1. SiH<sub>3</sub>CH<sub>3</sub> adsorbed on the Si-terminated (110) face of Mo<sub>3</sub>Si after preadsorption of 3.0 CO species per nm², 1.35 nm² of surface per periodic cell: rev-vdW-DF2 shortest bond from adsorbate Si to surface Mo 2.67 Å, shortest bond from adsorbate Si to surface Si 2.80 Å, shortest bond from adsorbate H to surface Mo 1.81 Å, C-H bond length within the adsorbate 1.10 Å, C-Si bond length within the adsorbate 1.89 Å, longest Si-H bond length within the adsorbate 1.71 Å